Calculated properties

According to r2SCAN+rVV10, C13H11ClN2O7 (space group P-1) has an avg. Bader charge (C) of 0.20 e, an avg. Bader charge (H) of 0.13 e, an avg. Bader charge (O) of -0.91 e, an avg. Bader charge (N) of -0.47 e and an avg. Bader charge (Cl) of 3.32 e.

According to r2SCAN+U, LaTi6O12 (space group Cm) has an avg. Bader charge (La) of 2.26 e, an avg. Bader charge (Ti) of 2.22 e and an avg. Bader charge (O) of -1.30 e.

At the r2SCAN+U level, BaMn2(PO4)2 (space group R-3) shows an avg. Bader charge (Ba) of 1.71 e, an avg. Bader charge (Mn) of 1.57 e, an avg. Bader charge (P) of 3.85 e and an avg. Bader charge (O) of -1.57 e.

At the r2SCAN+rVV10 level, LiTl2AuTe2 (space group Ibam) shows an avg. Bader charge (Li) of 0.88 e, an avg. Bader charge (Tl) of 0.43 e, an avg. Bader charge (Au) of -0.26 e and an avg. Bader charge (Te) of -0.74 e.